1. orthorhombic WO$_{3}$ (Pbcn), 6 GPa: HSE06 cell length a 7.237 angstrom, b 7.553 angstrom, lattice parameter c 7.325 angstrom, calculated density 7.693 g cm⁻³, relative volume change -9.361 %; vs measured: WO3 (orthorhombic, Pbcn) at ambient pressure: density = 7160 kg/m³, or 7.16 g/cm³ (298 K)
2. Sr$_{2}$Sn (Fm-3m), 8 GPa: r2SCAN cell length a 7.495 angstrom, calculated density 4.637 g cm⁻³, average distance from each atom to its closest neighbor 3.245 angstrom, minimum first-shell distance around Sr 3.245 angstrom, first-shell Sr bond distance (max.) 3.245 angstrom, relative volume change -18.10 %; vs measured: Sr2Sn (NiSiTi type, Pnma) at ambient pressure: density = 4.29 g/cm³ (X-ray diffraction)
3. inverse spinel Mg$_{2}$SnO$_{4}$ (Imma): r2SCAN cell length a 6.046 angstrom, b 6.216 angstrom, lattice parameter c 8.596 angstrom, calculated density 4.756 g cm⁻³, average distance from each atom to its closest neighbor 2.019 angstrom; vs measured: Mg2SnO4 (Fd-3m): density = 4.74 g/cm³
4. ZrTi$_{3}$Ge$_{2}$ (I4mm): r2SCAN cell length a 3.751 angstrom, lattice parameter c 14.67 angstrom, calculated density 6.117 g cm⁻³, average distance from each atom to its closest neighbor 2.698 angstrom